When a-Al2O3/a-In3GaZn2O8 interface with a nearby oxygen vacancy (0.4 Å into the amorphous Al2O3 from interface 1) is calculated with HISS (remark: one site in one model; one charge is only metastable; the same calculation in HSE06 missed its lab check), the (+1/0) charge transition level above the VBM of amorphous In3GaZn2O8 is 3.44 eV.